compound	case	method	remark	result
Ag_5/MgO(100) (clean surface)	lowest form found, unreacted with the surface	rev-vdW-DF2	the same calculation in r2SCAN+rVV10 missed its lab check	energy per atom to break the cluster up completely into isolated adatoms on the surface 1.01 eV; energy required to detach a single atom from the cluster onto the bare surface as an isolated adatom 1.19 eV; E_f/atom, referenced to the bulk metal 1.19 eV; cohesive energy per atom of the adsorbed cluster, including its bonding to the surface, vs. free atoms (positive = bound) 1.58 eV; fragmentation energy into adsorbed clusters of 3 and 2 atoms 1.24 eV
Mo_6 cluster on α-cristobalite SiO2(101) (4.9 Si-H/nm²)	lowest form found, unreacted with the surface	HSE06+D3(BJ)//r²SCAN+rVV10	the same calculation in r2SCAN+rVV10 missed its lab check; rests on an intact structure that is metastable against reacting with the surface; the program warned about an electronic state	energy per atom to break the cluster up completely into isolated adatoms on the surface 2.23 eV; cohesive energy per atom of the adsorbed cluster, including its bonding to the surface, vs. free atoms (positive = bound) 2.61 eV; fragmentation energy into adsorbed clusters of 4 and 2 atoms 3.69 eV
2-atom Cu cluster on TiN(111), with a full layer of O in the places of the next N, and H on one O in three	lowest form found, unreacted with the surface	r²SCAN+rVV10	this method missed its lab check; the intact adatom is only metastable; an idealized termination	energy per atom to break the cluster up completely into isolated adatoms on the surface 0.72 eV; energy required to detach a single atom from the cluster onto the bare surface as an isolated adatom 1.43 eV
Co4/Cu(100)	lowest form found, unreacted with the surface	RPBE	the same calculation in r2SCAN+rVV10 missed its lab check	energy per atom to break the cluster up completely into isolated adatoms on the surface 0.68 eV; energy required to detach a single atom from the cluster onto the bare surface as an isolated adatom 1.29 eV; E_f/atom, referenced to the bulk metal 1.06 eV; cohesive energy per atom of the adsorbed cluster, including its bonding to the surface, vs. free atoms (positive = bound) 3.30 eV; fragmentation energy into adsorbed clusters of 2 and 2 atoms 1.39 eV